{"compound": "trigonal Na3CrCl6", "space_group": "P-31c", "method": "r2SCAN", "mass density [g/cm^3]": 2.30, "formation energy with respect to competing phases [meV/atom]": 2, "atomisation energy per atom [eV/atom]": 3.32}
{"compound": "cubic Cs2KLaF6", "space_group": "Fm-3m", "method": "r2SCAN", "mass density [g/cm^3]": 4.05, "formation energy with respect to competing phases [meV/atom]": 34, "atomisation energy per atom [eV/atom]": 4.67}
{"compound": "CaFe3Ti4O12", "space_group": "Im-3", "method": "r2SCAN", "mass density [g/cm^3]": 4.74, "formation energy with respect to competing phases [meV/atom]": 64, "atomisation energy per atom [eV/atom]": 6.17}
{"compound": "cubic ZrMnCoRh", "space_group": "F-43m", "method": "r2SCAN", "mass density [g/cm^3]": 8.41, "atomisation energy per atom [eV/atom]": 5.27, "DOS(E_F) [per eV per atom]": 0.399}
{"compound": "rhombohedral ZnTi(BO3)2", "space_group": "R-3", "method": "r2SCAN", "mass density [g/cm^3]": 4.21, "formation energy with respect to competing phases [meV/atom]": 37, "atomisation energy per atom [eV/atom]": 6.16}
{"compound": "triclinic Co3V2O9", "space_group": "P-1", "method": "r2SCAN", "mass density [g/cm^3]": 4.32, "formation energy with respect to competing phases [meV/atom]": 99, "atomisation energy per atom [eV/atom]": 5.32}
{"compound": "triclinic Gd3(BO3)S3", "space_group": "P-1", "method": "r2SCAN", "mass density [g/cm^3]": 6.14, "formation energy with respect to competing phases [meV/atom]": 0, "atomisation energy per atom [eV/atom]": 6.40}
{"compound": "monoclinic CuMoSe2", "space_group": "Cm", "method": "r2SCAN", "mass density [g/cm^3]": 7.07, "formation energy with respect to competing phases [meV/atom]": 202, "atomisation energy per atom [eV/atom]": 4.00}
{"compound": "trigonal K2AuAs", "space_group": "P-3m1", "method": "r²SCAN+rVV10", "mass density [g/cm^3]": 4.97, "formation energy with respect to competing phases [meV/atom]": 65, "atomisation energy per atom [eV/atom]": 2.72}
{"compound": "hexagonal Zr2B2P", "space_group": "P-6m2", "method": "r2SCAN", "mass density [g/cm^3]": 5.80, "formation energy with respect to competing phases [meV/atom]": 177, "atomisation energy per atom [eV/atom]": 6.51, "DOS(E_F) [per eV per atom]": 0.34}
{"compound": "hexagonal Ca4OCl6", "space_group": "P63mc", "method": "r2SCAN", "mass density [g/cm^3]": 2.66, "formation energy with respect to competing phases [meV/atom]": -22, "atomisation energy per atom [eV/atom]": 4.57}
{"compound": "rhombohedral potassium nonachlorodimolybdate(III) (K3Mo2Cl9)", "space_group": "R3", "method": "r2SCAN", "mass density [g/cm^3]": 2.80, "formation energy with respect to competing phases [meV/atom]": -2, "atomisation energy per atom [eV/atom]": 3.51}